Computed values

CdZnS2 [P3m1, #156], +1% biaxial (0001) strain at constant perpendicular cell length
functional: DFT-PBEsol
electron effective mass m*: 0.14 m0